First-principles data

Formula & Case & Functional & Positron lifetime with Pd missing [ps] \\
\hline
CoPdO2 delafossite & vacancy: Pd & two-component LDA, unrelaxed & 189 \\